{"formula": "Ag5CuSn2", "sg": "Pm", "xc": "LDA", "cell volume per atom [A^3/atom]": 16.9}
{"formula": "VSnS4", "sg": "#65", "case": "at 1.5 GPa", "xc": "r²SCAN", "net magnetization [μ_B/atom]": 0.18}
{"formula": "CoAgZn2", "sg": "P4/mmm", "case": "+1% biaxial strain in the (001) plane, other dimensions held", "xc": "GGA-PBE", "average band velocity magnitude at E_F [10⁵ m/s]": 4.809}
{"formula": "HfZrNbN3", "sg": "#164", "case": "-3% biaxial strain in the (0001) plane", "xc": "GGA-PBEsol", "cell volume per atom [A^3/atom]": 10.8}
{"formula": "KGaF4", "sg": "#119", "xc": "revPBE", "electron band mass [m_e]": 0.75}
{"formula": "Ba2TiPbO6", "sg": "#123", "xc": "BLYP", "computed bandgap energy [eV]": 0.00}
{"formula": "InGaAlN3", "sg": "#156", "case": "at 1.5 GPa", "xc": "HSE06@PBE", "computed bandgap energy [eV]": 1.91}
{"formula": "HfRhGe", "sg": "#189", "case": "-3% biaxial strain in the (0001) plane, other dimensions held", "xc": "PET-OMat-S (machine-learned potential)", "E(ε) − E(0) [meV atom⁻¹]": 37.06, "⟨σ_∥⟩ (tension positive) [GPa]": -12.87}